DFT results

1. Ni2In-type MnNiGa: DFT-r2SCAN largest atomic moment 3.75 μB, magnetisation 1.20 T, size of the spin polarisation at Fermi level 3 %, lead of parallel spins over the best other order 76 meV per magnetic atom
2. CaNb3O6 in Immm, compare: elements: DFT (LDA) volume in LDA 11.66 Å³ per atom, formation energy in LDA -2.994 eV per atom, largest moment on an atom in LDA 0.00 μB